According to LDA, a (001) slab of chromium tetraphosphide (CrP4) (C2/c, monoclinic) (slab thickness = 10.6 Å) has an E_vac − E_F of 5.38 eV. At the r2SCAN+rVV10 level, the (11-20) surface of Mo2CrRuN4 (P3m1) (7.0 Å film) shows an E_vac − E_F of 4.48 eV. According to HISS, a (101) slab of Sc5RhPd4 (P4/mmm, tetragonal) (slab thickness = 12.8 Å) has an E_vac − E_F of 3.52 eV. At the HSE06 level, a (110) thin film of MgYAuCu (thickness ~7 Å, Pd replacing the outermost Au atoms) (remark: doubtful) shows an E_vac − E_F of 3.23 eV. At the HSE06 level, the (101) surface of La2SbO2 (I4/mmm) (11.5 Å film) (remark: doubtful: the cells may differ in a second way, such as a distortion that only some of them made, so their differences needn't come from the stated change) shows an E_vac − E_F of 1.97 eV. According to PBEsol, a (111) slab of ZrCd3 (Pm-3m, cubic) (slab thickness = 15.0 Å) has an E_vac − E_F of 3.90 eV. According to HISS, a (10-11) slab of Ni4Zn (R-3m, rhombohedral) (slab thickness = 8.6 Å) (remark: doubtful: the cells may be in different spin or electronic states, so their differences needn't come from the stated change) has an E_vac − E_F of 4.25 eV. According to PBEsol, a (001) slab of VSi2O6 (C2/c, monoclinic) (slab thickness = 10.0 Å) has an E_vac − E_F of 7.09 eV. According to r2SCAN, the (001) surface of PdBiAs (P213) (6.3 Å film) has an E_vac − E_F of 4.40 eV. According to PBEsol, the (001) surface of Ag2ClF2 (Fddd) (7.1 Å film) has an E_vac − E_F of 6.43 eV. At the N12 level, a (010) slab of Ag2Cu3In (Cm, monoclinic) (slab thickness = 9.1 Å) shows an E_vac − E_F of 3.85 eV. At the r2SCAN level, the (010) surface of BaZnInGa2 (Imm2) (11.3 Å film) shows an E_vac − E_F of 3.54 eV. According to PBEsol, the point defect Co_Mn× in a sheet of Mn2CoO6 (supercell of 27 atoms) (remark: not the ground state; doubtful) has an E_vac − E_F of 7.59 eV. According to N12, the point defect As_Se in a sheet of ScSbSeTe2 (1 of 4 replaced) (remark: doubtful) has an E_vac − E_F of 4.72 eV. At the SG4 level, a (100) slab of Hf2Ir (I4/mmm, tetragonal) (slab thickness = 4.9 Å) shows an E_vac − E_F of 3.97 eV. At the r2SCAN level, a (11-20) slab of RuCo2Ag (P3m1, trigonal) (slab thickness = 6.6 Å) shows an E_vac − E_F of 4.36 eV. At the SCAN+rVV10 level, the point defect Sb_Se (site 1 of 2) in a sheet of ReSeTe (1 of 12 replaced) shows an E_vac − E_F of 4.90 eV. According to HISS, a (10-10) slab of Sc3Pd2In3 (P-62m, hexagonal) (slab thickness = 19.2 Å) has an E_vac − E_F of 3.67 eV. At the MGGAC level, a (100) thin film of Pd4Au5 (~8 Å thick ({110} of the parent cubic lattice), outermost Au replaced by Ag) shows an E_vac − E_F of 4.60 eV. At the HSE06 level, a (100) thin film of Ti2RuSi2 (approximately 9 Å thick, indexed in the ordered unit cell, with Ta on the outermost Ti sites) shows an E_vac − E_F of 4.42 eV. According to PBEsol, a (100) slab of RuRh3 (I4/mmm, tetragonal) (slab thickness = 9.4 Å) has an E_vac − E_F of 5.15 eV. According to TM, a (001) slab of Hf2O (Pnnm, orthorhombic) (slab thickness = 7.9 Å) has an E_vac − E_F of 3.41 eV. At the r2SCAN level, the (001) surface of Ta2W (Cmcm) (9.2 Å film) shows an E_vac − E_F of 4.92 eV. At the r2SCAN+D3(BJ) level, a (100) slab of CaAg2Zn2 (I4/mmm, tetragonal) (slab thickness = 8.3 Å) shows an E_vac − E_F of 3.70 eV.